With r2SCAN meta-GGA, we obtain for Ca3TiTa3N8 (R-3m) a resistivity times mean free path along worst axis of 30.9 ×10⁻¹⁶ Ω m². With r²SCAN+rVV10, we obtain for Ba3Bi (P21/m) a resistivity times mean free path along worst axis of 342 ×10⁻¹⁶ Ω m² and a spin polarisation of current of -24 %. With r2SCAN meta-GGA, we obtain for Cu₂SnZr₂ (Cmmm) a resistivity times mean free path along worst axis of 17.4 ×10⁻¹⁶ Ω m². Calculations on Al₅Ca₄Ge₆ (Cmc2₁) with r2SCAN meta-GGA yield a resistivity times mean free path along worst axis of 103 ×10⁻¹⁶ Ω m². With r²SCAN+rVV10, we obtain for AuCoTe₄ (P2/m) a resistivity times mean free path along worst axis of 88.0 ×10⁻¹⁶ Ω m² and a spin polarisation of current of 45 %. Calculations on MnCoP6 (C2/m) with r2SCAN meta-GGA yield a resistivity times mean free path along worst axis of 46.4 ×10⁻¹⁶ Ω m² and a spin polarisation of current of -64 %. Calculations on Ge₂SnSr₂ (P4/mbm) with r2SCAN meta-GGA yield a resistivity times mean free path along worst axis of 25.4 ×10⁻¹⁶ Ω m². With r2SCAN meta-GGA, we obtain for AsCHfTi (P-6m2) a resistivity times mean free path along worst axis of 22.7 ×10⁻¹⁶ Ω m². Calculations on HfZn₂Zr₂ (P4/mbm) with r2SCAN meta-GGA yield a resistivity times mean free path along worst axis of 20.4 ×10⁻¹⁶ Ω m² and a spin polarisation of current of 37 %. With r2SCAN meta-GGA, we obtain for Cu11P3 (Amm2) a resistivity times mean free path along worst axis of 51.1 ×10⁻¹⁶ Ω m². With r2SCAN meta-GGA, we obtain for Li₃N₄Ni₄Sr₃ (Immm) a resistivity times mean free path along worst axis of 529 ×10⁻¹⁶ Ω m². With r2SCAN meta-GGA, we obtain for OPt₂Sc₆ (P2₁/c) a resistivity times mean free path along worst axis of 112 ×10⁻¹⁶ Ω m². Calculations on FeSiZr (Pnma) with r2SCAN meta-GGA yield a resistivity times mean free path along worst axis of 61.0 ×10⁻¹⁶ Ω m² and a spin polarisation of current of -39 %. With r2SCAN meta-GGA, we obtain for AuIn₂Ti₃ (P4/mmm) a resistivity times mean free path along worst axis of 90.8 ×10⁻¹⁶ Ω m² and a spin polarisation of current of -4 %. With r2SCAN meta-GGA, we obtain for CuMg₁₄Sb (P-6m2) a resistivity times mean free path along worst axis of 19.2 ×10⁻¹⁶ Ω m². Calculations on BiCePd₆ (P4/mmm) with r2SCAN meta-GGA yield a resistivity times mean free path along worst axis of 46.6 ×10⁻¹⁶ Ω m².